Computed values

A sheet of platinum disulfide was studied in DFT-PBE, where its ionization potential equals 6.36 eV.

A sheet of BN was studied in PBE0@PBE, where its ionization potential equals 7.00 eV.

A sheet of tin monoxide (keeping the PbO lattice) was studied in DFT-PBEsol, where its ionization potential equals 5.32 eV.

Within DFT-PBE, a sheet of indium monotelluride is found to have an ionization potential of 5.03 eV.

A sheet of zirconium tin sulfide ZrSnS4 was studied in DFT-PBE, where its ionization potential equals 6.52 eV.

Within DFT-PBEsol, a sheet of SnSSe (remark: doubtful) is found to have an ionization potential of 6.00 eV.

A sheet of BiSb3Se2Te4 was studied in DFT-PBE, where its ionization potential equals 5.13 eV.

Within DFT-r2SCAN, a sheet of ordered PtSe0.25S1.75 (biaxial in-plane strain ε = +1%) (remark: doubtful) is found to have an ionization potential of 6.59 eV.